Simulation summary

According to MACE-MPA-0 (machine-learned potential), L12 MnNi3 in Pm-3m (-1.6% biaxial strain in the (001) plane) (remark: without LO-TO splitting) has a highest phonon wavenumber at q = 0 (without LO–TO splitting) of 275 cm-1.
According to r2SCAN, Cu2TiS3 in C2/m (remark: without LO-TO splitting) has a highest phonon wavenumber at q = 0 (without LO–TO splitting) of 388 cm-1.
According to r2SCAN, orthorhombic AgTaSe$_{3}$ in Cmcm, orthorhombic (remark: without LO-TO splitting) has a highest phonon wavenumber at q = 0 (without LO–TO splitting) of 238 cm-1.
According to PET-MAD-S 1.6+D3(BJ) (machine-learned potential), trigonal Cd$_{3}$HgSTe$_{3}$ in P3m1, trigonal (remark: without LO-TO splitting) has a highest phonon wavenumber at q = 0 (without LO–TO splitting) of 266 cm-1.
According to GFN1-xTB (tight binding), Al3PAs2 in Imm2 (remark: without LO-TO splitting) has a highest phonon wavenumber at q = 0 (without LO–TO splitting) of 404 cm-1.
According to r2SCAN, tetragonal Co$_{2}$Ni$_{2}$GeSi in P4mm, tetragonal (cell parameters taken from Pd$_{2}$Ni$_{2}$GeSi) (remark: doubtful: the cells may be in different spin or electronic states, so their differences needn't come from the stated change; without LO-TO splitting) has a highest phonon wavenumber at q = 0 (without LO–TO splitting) of 400 cm-1.
At the PET-OMat-S (machine-learned potential) level, hexagonal RhAl$_{3}$ in P6$_{3}$/mmc, hexagonal (remark: without LO-TO splitting) shows a highest phonon wavenumber at q = 0 (without LO–TO splitting) of 370 cm-1.
According to CHGNet 0.3.0 (machine-learned potential), tetragonal Pt$_{2}$AuLi$_{3}$ in P4/mmm, tetragonal (3 GPa) (remark: without LO-TO splitting) has a highest phonon wavenumber at q = 0 (without LO–TO splitting) of 407 cm-1.
According to r2SCAN+D3(BJ), HfTiSe2Te2 in P-3m1 (+0.5% uniaxial strain along [11-20]) (remark: without LO-TO splitting) has a highest phonon wavenumber at q = 0 (without LO–TO splitting) of 273 cm-1.
At the PET-MAD-S 1.6 (machine-learned potential) level, tetragonal BaScS$_{2}$F in P4/mmm, tetragonal (remark: without LO-TO splitting) shows a highest phonon wavenumber at q = 0 (without LO–TO splitting) of 376 cm-1.
According to AM05, LaAlH6 in Fm-3m (remark: without LO-TO splitting) has a highest phonon wavenumber at q = 0 (without LO–TO splitting) of 1859 cm-1.
According to PBEsol, tetragonal Al$_{4}$NP$_{2}$As in P$\bar{4}$m2, tetragonal (cell parameters taken from Ga$_{4}$NP$_{2}$As) (remark: without LO-TO splitting) has a highest phonon wavenumber at q = 0 (without LO–TO splitting) of 502 cm-1.
According to PET-OMAD-S (machine-learned potential), tetragonal Li$_{2}$HfZn$_{3}$ in P4/mmm, tetragonal (remark: without LO-TO splitting) has a highest phonon wavenumber at q = 0 (without LO–TO splitting) of 376 cm-1.
At the PET-OMat-S (machine-learned potential) level, tetragonal CaPtFeSi$_{2}$ in I$\bar{4}$m2, tetragonal (remark: without LO-TO splitting) shows a highest phonon wavenumber at q = 0 (without LO–TO splitting) of 408 cm-1.
At the r2SCAN level, tetragonal MnNb$_{2}$Rh$_{3}$ in P4/mmm, tetragonal (remark: not the ground state; without LO-TO splitting) shows a highest phonon wavenumber at q = 0 (without LO–TO splitting) of 241 cm-1.
At the PBEsol level, rhombohedral BaSrPtGa in R3m, rhombohedral (remark: without LO-TO splitting) shows a highest phonon wavenumber at q = 0 (without LO–TO splitting) of 184 cm-1.
At the HSE06 level, D022 VNi$_{3}$ (remark: without LO-TO splitting) shows a highest phonon wavenumber at q = 0 (without LO–TO splitting) of 286 cm-1.
At the PBEsol level, palmierite-type Ba$_{3}$Nb$_{2}$O$_{8}$ (-2.4% (0001) biaxial strain, out-of-plane dimension fixed) (remark: without LO-TO splitting) shows a highest phonon wavenumber at q = 0 (without LO–TO splitting) of 865 cm-1.
According to PET-MAD-S 1.6 (machine-learned potential), Cs2MgI3Cl in Immm (remark: without LO-TO splitting) has a highest phonon wavenumber at q = 0 (without LO–TO splitting) of 177 cm-1.
According to PBEsol, hexagonal CrGe$_{2}$ in P6$_{2}$22, hexagonal (cell parameters taken from CrSi$_{2}$) (remark: without LO-TO splitting) has a highest phonon wavenumber at q = 0 (without LO–TO splitting) of 366 cm-1.
According to PBEsol, PtS in P42/mmc (+2.25% shear strain between [110] and [001]) (remark: without LO-TO splitting) has a highest phonon wavenumber at q = 0 (without LO–TO splitting) of 476 cm-1.
According to HSE06, rhombohedral La$_{2}$PtSe in R$\bar{3}$m, rhombohedral (remark: without LO-TO splitting) has a highest phonon wavenumber at q = 0 (without LO–TO splitting) of 145 cm-1.
According to PBEsol, tetragonal K$_{6}$Au$_{4}$BrCl in I4/mmm, tetragonal (remark: without LO-TO splitting) has a highest phonon wavenumber at q = 0 (without LO–TO splitting) of 152 cm-1.
According to r2SCAN, InAl2P3 in P3m1 (at 1 GPa) (remark: without LO-TO splitting) has a highest phonon wavenumber at q = 0 (without LO–TO splitting) of 451 cm-1.